Computed values

edgarbaileyite (Hg6Si2O7), Cl on the O site, crystallographic position 8j, x/a = 0.19, y/b = 0.18, z/c = 0.26 by HSE06 → transition level above valence band (+1/-1) 1.91 eV, transition level below conduction band (+1/-1) 0.45 eV
Sm(IO3)3 in P21/c, O vacancy, site 4e at 0.23 0.21 0.83 by HSE06 (remark: further charges may be stable; 4f levels left out) → transition level above valence band (+2/+1) 1.79 eV, transition level below conduction band (+2/+1) 3.20 eV, transition level above valence band (+1/0) 2.05 eV, transition level below conduction band (+1/0) 2.94 eV
CuMg2AlSe4 in I-42m, N on the Se site by r²SCAN with HSE06 band edges (remark: further charges may be stable) → transition level above valence band (0/-1) 0.74 eV, transition level below conduction band (0/-1) 1.97 eV
wurtzite AlN in P63mc, Hf on the Al site neighboring interstitial H by HSE06 (remark: at or just beyond a band edge in HSE06) → transition level above valence band (-1/-2) 5.91 eV, transition level below conduction band (-1/-2) -0.31 eV